Computed values

r2SCAN+rVV10 run on β-Si3N4(0001) with 6.0 NH2/nm² and 6.0 NH/nm², band of the symmetric C-H stretch of CH3 bonded to Si (2 modes per cell) at the reacting site after the step N-H* + SiMe3(NMe2) → N-SiMe2(NMe2)* + CH4, 1.5 nm² surface cell (remark: such values missed their lab check in r2SCAN+rVV10; the product may have lower forms) finished: intensity-weighted average harmonic wavenumber = 3002 1/cm, anharmonicity-corrected wavenumber (Morse model) = 2873 1/cm, harmonic frequency of the deuterated isotopologue (D replacing H) = 2156 1/cm
HSE06 at r2SCAN's lattice run on bixbyite In2O3, Si replacing In next to N replacing O, charge 0, C1 symmetry, local vibrational mode: the highest of 7 found about its light atoms, shared by the defect's Si and N (remark: its lab check passed, but had no case like this; the structure may be metastable in r2SCAN) finished: ν_harm = 877 1/cm
r2SCAN+rVV10 run on otherwise H-covered Ge(001)-2×1, band of the antisymmetric deformation of SiH3 bonded to Ge (4 modes per cell) at the reacting site after the step Si2H6(g) → SiH3* + SiH3* (at the two atoms of one dimer (bare Ge and bare Ge)), 2.6 nm² cell (remark: the product may have lower forms) finished: intensity-weighted average harmonic wavenumber = 937 1/cm, harmonic frequency of the deuterated isotopologue (D replacing H) = 672 1/cm
HSE06 at r2SCAN's lattice run on 4H-CSi, H interstitial defect next to the C self-interstitial, 4H polytype, charge +1, Cs symmetry, local vibrational mode: the highest of 6, mainly a stretch of C-H finished: ν_harm = 2978 1/cm
PBEsol run on (101) surface of α-cristobalite SiO2 with 4.9 Q³ silanols/nm², band of the O-H stretch of weakly hydrogen-bonded OH bonded to Si (the lower in wavenumber of 2 such; one mode per cell) at the reacting site after the step O-H* + MoOCl4 → O-MoOCl3* + HCl, 1.6 nm² surface cell (remark: such values missed their lab check in r2SCAN+rVV10; the product may have lower forms) finished: ν̃_harm = 3431 1/cm
r2SCAN run on diamond cubic Si [Fd-3m], substitutional Zn atom next to a substitutional N atom, charge -1, C3v symmetry, local vibrational mode: the only one, 2-fold degenerate finished: ν_harm = 631 1/cm, vibrational wavenumber in the harmonic approximation using a cell with 64 sites and a single k point = 624 1/cm, ν̃_harm (¹⁴N → ¹⁵N at the defect's N) = 615 1/cm
rev-vdW-DF2 run on HfO2(-111) (monoclinic, hydroxylated, terminal OH 2.3/nm², bridging OH 2.3/nm²), band of the antisymmetric Hf-O stretch of O bonded to three Hf (mixed with the skeletal bend at Hf bonded to seven O; one mode per cell) at the reacting site after the step O-H* + HfI4 → O-HfI3* + HI, 1.3 nm² surface cell (remark: such values missed their lab check in r2SCAN+rVV10; the product may have lower forms) finished: ν̃_harm = 655 1/cm
PBEsol run on clean Si0.75Ge0.25(001)-2×1, band of the symmetric stretch of H bonded to two Si (one mode per cell) at the reacting site after the step Si2H6(g) → Si2H5* + H* (at the two atoms of one dimer (bare Si and bare Si)), 2.4 nm² surface cell (remark: the product may have lower forms) finished: ν̃_harm = 986 1/cm
PBEsol run on AlN(10-10) fully covered with Al–NH2 and N–H groups (one adsorbate per top-layer Al or N), band of the Al-N stretch of NH2 bonded to Al (mixed with the motion of the slab's own bonds; one mode per cell) at the reacting site after the step N-H* + HfCl4 → N-HfCl3* + HCl, 0.9 nm² surface cell (remark: the product may have lower forms) finished: ν̃_harm = 718 1/cm
rev-vdW-DF2 run on fluorinated β-Ga2O3(010), with 2.9 terminal F and 8.7 bridging F per nm², band of the antisymmetric Ga-F stretch of F bonded to two Ga (mixed with the skeletal bend at Ga bonded to two F and three O; 4 modes per cell), 1.4 nm² surface cell (remark: such values missed their lab check in r2SCAN+rVV10) finished: intensity-weighted average harmonic wavenumber = 519 1/cm
r2SCAN+rVV10 run on adsorbate-free Mo(110), band of the rock of CH3 bonded to C (mixed with the twist of CH2 bonded to C and S; the higher in wavenumber of 2 such; one mode per cell) at the reacting site after the step EtSH → SEt* + H* (EtSH dissociates at a bond to H), 1.1 nm² surface cell (remark: such values missed their lab check in r2SCAN+rVV10; the product may have lower forms) finished: ν̃_harm = 1249 1/cm, harmonic frequency of the deuterated isotopologue (D replacing H) = 976 1/cm
ωB97X-D3(BJ) run on gaseous AsOCl, name: chlorooxoarsenic finished: harmonic vibrational frequency of mode 1 of 3 (ascending order) = 258 1/cm, harmonic vibrational frequency of mode 2 of 3 (ascending order) = 411 1/cm, harmonic vibrational frequency of mode 3 of 3 (ascending order) = 1075 1/cm
ωB97X-D3(BJ) run on gaseous MoClBr2, name: dibromochloromolybdenum finished: harmonic vibrational frequency of mode 1 of 6 (ascending order) = 56 1/cm, harmonic vibrational frequency of mode 2 of 6 (ascending order) = 66 1/cm, harmonic vibrational frequency of mode 3 of 6 (ascending order) = 84 1/cm, harmonic vibrational frequency of mode 4 of 6 (ascending order) = 272 1/cm, harmonic vibrational frequency of mode 5 of 6 (ascending order) = 349 1/cm, harmonic vibrational frequency of mode 6 of 6 (ascending order) = 442 1/cm
HSE06 at r2SCAN's lattice run on GaInO4Zn [P2/m], Si replacing Ga next to Si replacing Ga, Ga and Zn ordered in rows, charge +2, Ci but nearly C2h symmetry, local vibrational mode: the 2nd highest of 8 (remark: its lab check passed, but had no case like this) finished: ν_harm = 928 1/cm
rev-vdW-DF2 run on clean Si0.5Ge0.5(001)-2×1, band of the bend of SiH bonded to two Ge and Si (2 modes per cell) at the reacting site after the step SiH4(g) → SiH3* + H* (at the two atoms of one dimer (bare Si and bare Si)), 2.5 nm² surface cell (remark: the product may have lower forms) finished: intensity-weighted average harmonic wavenumber = 580 1/cm
ωB97X-D3(BJ) run on gaseous WO2Cl⁻, singlet, anion of: chlorodioxotungsten finished: harmonic vibrational frequency of mode 1 of 6 (ascending order) = 113 1/cm, harmonic vibrational frequency of mode 2 of 6 (ascending order) = 144 1/cm, harmonic vibrational frequency of mode 3 of 6 (ascending order) = 283 1/cm, harmonic vibrational frequency of mode 4 of 6 (ascending order) = 383 1/cm, harmonic vibrational frequency of mode 5 of 6 (ascending order) = 951 1/cm, harmonic vibrational frequency of mode 6 of 6 (ascending order) = 1019 1/cm